Calculated properties

| Crystal | Space group | System | Theory | Remark | Defect formation energy [eV] |
|---|---|---|---|---|---|
| RhIrMnTa | I-4m2 | neutral Ir-on-Mn antisite, 32-atom simulation cell, with respect to the elemental phases | hybrid DFT (HSE06) | doubtful: it includes the strain energy of another functional's geometry | -0.5 |